First-principles data

hexagonal tungsten carbide in P$\bar{6}$m2, no. 187 by r2SCAN+rVV10 → near-Fermi-level density of states (DOS, window half-width ≈ 0.4 eV) 0.144 states/eV per atom
CsO2 in I4/mmm, N substituting for O, under -2% of biaxial strain in the (001) plane, 1 in 16 by BLYP → near-Fermi-level density of states (DOS, window half-width ≈ 0.4 eV) 1.301 states/eV per atom
niobium diboride in Cmmm, no. 65 by GGA-PBEsol → near-Fermi-level density of states (DOS, window half-width ≈ 0.4 eV) 0.324 states/eV per atom, direction-averaged Drude plasma frequency 8.512 eV, ρ$_{0λ}$ averaged over transport directions 6.034 10⁻¹⁶ Ω m²
face-centered cubic copper, substitutional gold dopant ($\mathrm{Au_{Cu}}$), 1 in 27 by GGA-PBE → near-Fermi-level density of states (DOS, window half-width ≈ 0.4 eV) 0.294 states/eV per atom
Al3 Ga3 N5 P1 in P3m1, no. 156, zinc substitutional on aluminum ($\mathrm{Zn_{Al}}$) (site 2 of 3), 1 in 9 by r²SCAN → near-Fermi-level density of states (DOS, window half-width ≈ 0.4 eV) 0.033 states/eV per atom
ordered LuSe$_{0.75}$S$_{0.25}$ in Pm$\bar{3}$m, no. 221 by GGA-PBE → near-Fermi-level density of states (DOS, window half-width ≈ 0.4 eV) 0.443 states/eV per atom, highest Gamma-point phonon wavenumber of the calculated cell 221.9 cm^-1, mixing energy relative to LuS and LuSe in the Fm$\bar{3}$m structure 20.26 meV per atom
lithium tantalum oxide Li$_{2}$TaO$_{2}$ in P$\bar{3}$m1, no. 164 by GGA-PBE → near-Fermi-level density of states (DOS, window half-width ≈ 0.4 eV) 0.163 states/eV per atom
ordered Ba$_{0.5}$Ca$_{0.5}$Cd$_{2}$Sb$_{2}$ in P2/m, no. 10 by GGA-PBE → near-Fermi-level density of states (DOS, window half-width ≈ 0.4 eV) 0.054 states/eV per atom